## tetragonal Cd₃Na₂S₆ in P-4m2, tetragonal
HSE06 results
computed least direct gap: 1.03 eV
computed band gap with spin-orbit coupling: 0.98 eV

## monoclinic FeCsSe₂ in C2/c, monoclinic
r2SCAN results
volume: 32 Å³ per atom

## orthorhombic lithium antimonate (LiSbO₃) in Pnna, orthorhombic
r2SCAN results
shear modulus: 71 GPa
Young's modulus: 177 GPa

## gamma-cesium lead iodide in Pnma, orthorhombic
r²SCAN+rVV10 results
shear modulus: 7 GPa
Young's modulus: 17 GPa

## monoclinic GaCuO₃ in C2/c, monoclinic
r2SCAN results
net moment: 0.0 μB per atom

## AuCrS2 in P63/mmc
a study of an altermagnet's splitting in HSE06 (with r²SCAN's k-mesh correction) results
remark: from a coarse k-mesh
mean altermagnetic splitting in HSE06: 0.026 eV

## NbCoB in P-62m
r2SCAN results
shear modulus: 165 GPa
Young's modulus: 410 GPa

## orthorhombic BiSbS₃ in Pnma, orthorhombic
HSE06+D3 results
volume: 23 Å³ per atom

## monoclinic Fe₂TbSiC in C2/c, monoclinic
r2SCAN results
density: 7.43 g/cm³
energy above competing phases: 84 meV/atom
states at Fermi level: 0.29 per eV per atom

## cubic Co₆TiSc in Fm-3m, cubic
r2SCAN results
energy of formation: -0.1 eV per atom

## Ti2RuO5 in Pmn21
r²SCAN+U results
energy above competing phases: 63 meV/atom

## Co2RhSi in P42/mnm
r2SCAN results
energy of formation: -0.2 eV per atom

## chalcopyrite ZnGeSb2 in I-42d
r2SCAN results
density: 5.56 g/cm³
energy above competing phases: 16 meV/atom
cohesive energy: 2.65 eV/atom

## triclinic Cr₂SiBi in P-1, triclinic
r²SCAN+rVV10 results
remark: the magnetic order is undecided
largest atomic moment: 3.12 μB
magnetisation: 0.01 T
size of the spin polarisation at Fermi level: 1 %
lead of parallel spins over the best other order: -230 meV per magnetic atom

## monoclinic AlLaSiS₅ in P2₁/c, monoclinic
r²SCAN+rVV10 results
energy of formation: -1.5 eV per atom

## NiAs-type nickel(II) telluride
r2SCAN results
energy of formation: -0.2 eV per atom
measured: formation enthalpy -39 kJ/mol (298 K)

## tetragonal AlInMg₂Dy₂La₂ in P-4m2, tetragonal
r2SCAN results
remark: 4f moments left out
net moment: 0.0 μB per atom

## double perovskite neodymium magnesium titanate(111) surface
r2SCAN results
remark: 4f levels left out
ionization potential: 6.3 eV

## Zn2ScAlSeS4 in R3m
optB86b-vdW results
density: 3.65 g/cm³
energy above competing phases: 99 meV/atom

## triclinic N₂H₈K₃Al₄TaF₂₂ in P1, triclinic
HSE06 results
net moment: 0.0 μB per atom

## trigonal BeMn₇Zr₄ in P-3m1, trigonal
r2SCAN results
shear modulus: 73 GPa
Young's modulus: 167 GPa

## wurtzite indium phosphide
r²SCAN+rVV10 results
shear modulus: 33 GPa
Young's modulus: 86 GPa
measured: InP (F-43m): shear modulus 33 GPa, Young's modulus 86 GPa

## monoclinic OsBi₃O₇ in P2₁, monoclinic
r2SCAN results
volume: 14 Å³ per atom

## hexagonal FeNaOF₂ in P6₃/mmc, hexagonal
r²SCAN+U results
largest atomic moment: 3.88 μB
magnetisation: 0.00 T
lead of parallel spins over the best other order: -191.8 meV per magnetic atom